Task: estimate the rev-vdW-DF2//r2SCAN+rVV10 result for the reaction O-SiMe3* + ZnEt2 → O-ZnEt* + SiMe3Et (inhibitor's displacement; following O-H* + SiMe3(NMe2) → O-SiMe3* + HNMe2; the grafted Si is bonded to one O of the surface) on α-cristobalite SiO2(101) with 4.9 single silanols per nm² (1.63 nm² cell) (remark: not checked against measurements).
Answer: E$_{ads}$ before reaction (negative = bound) -0.58 eV, energy of the separated products relative to the separated reactants 0.17 eV, energy change from separated reactants to products still adsorbed on the surface -0.30 eV and product desorption energy 0.47 eV

Task: estimate the HSE06-D3(BJ)//r2SCAN+rVV10 result for the etch step (*Si)GeH3 + H(g) → *Si• + GeH4(g) (H• breaking the last Ge-Si back bond, from the Ge side) on H-Si(111) surface with each top Si atom singly terminated (1.15 nm² surface cell) (remark: not checked against measurements).
Answer: adsorption energy E$_{ads}$ before reaction (negative = exothermic) 0.01 eV, ΔE$_{rxn}$ with reactants and products at infinite separation -0.66 eV, relative energy of the adsorbed product state (separated reactants = 0) -0.95 eV and desorption energy of the gas-phase product 0.29 eV